DFT results

compound & symmetry & functional & remark & result \\
\hline
Ba$_2$FeV$_2$O$_9$ & P2$_1$/m, no. 11 & r²SCAN+U & - & magnetisation μ$_{0M}$ 0.22 T \\
Pb$_2$As$_3$O$_6$Br & P2$_1$/m, no. 11 & DFT (r2SCAN) & - & hydrostatic pressure coefficient of the energy gap -66.1 meV/GPa; calculated change in band gap per unit volumetric strain 1.63 eV; calculated direct band gap deformation potential ∂E$_g$,dir/∂ln V 1.69 eV; B 24.6 GPa \\
Na$_4$HgBi$_2$ & R-3m, no. 166 & r²SCAN+rVV10 & - & distance between the nearest mercury and bismuth atoms 2.74 Å; distance between the nearest sodium and bismuth atoms 3.23 Å \\
TaVW$_2$ & Fm-3m, no. 225 & DFT (r2SCAN) & - & imaginary part of the dielectric constant due to interband transitions at 3 eV 19; imaginary part of the dielectric constant due to interband transitions at 5 eV 25 \\
Sr2InAl & P4/mmm & DFT (r2SCAN) & - & reflection dip wavelength λ$_{dip}$ 570 nm; reflectance at the dip minimum 56 % \\
MgPd$_3$In$_3$ & R-3m, no. 166 & DFT (r2SCAN) & - & width of the energy range where the principal components of Re ε differ in sign 0.00 eV; average imaginary part of the interband relative permittivity (800–2500 nm) 14 \\
AmIrH₆ & R3̄m & DFT (r2SCAN) & - & net spin moment 0.75 μB per atom \\
Ti$_5$MnIr$_6$ & P2/m, no. 10 & DFT (r2SCAN) & - & Mn spin moment magnitude (with SOC) 3.88 Bohr magnetons \\
KLiMn(CO$_3$)(PO$_4$) & P2$_1$, no. 4 & r²SCAN+U & - & electron effective mass 1.40 mₑ \\
ordered Mg$_{0.5}$Zn$_{1.5}$Hf & P4/mmm, no. 123 & DFT (r2SCAN) & metallic, and in good metals electrons carry most of the heat & Pugh's ratio B/G 2.15; P-wave velocity V$_P$ 4.04 km s⁻¹; transverse acoustic velocity 2.16 km s⁻¹; average sound velocity 2.42 km s⁻¹; Debye characteristic temperature 277 K; glass limit of κ$_{lat}$ 0.69 W m-1 K-1 \\
V$_6$NiPt & Pm-3, no. 200 & DFT (r2SCAN) & - & unscreened free-electron (Drude) plasma energy 2.47 eV; smallest principal value of unscreened ħω_p 2.26 eV; lowest-energy plasmon 11.41 eV; −Re(ε)/Im(ε) at a wavelength of 633 nm 0.27; solar-weighted absorptance of an optically thick sample 33 %; fraction of daylight transmitted by a 10-nm-thick film 13 % \\
SrPt$_4$Si$_4$ & I4/m, no. 87 & DFT (r2SCAN) & - & heat of formation -0.87 eV per atom \\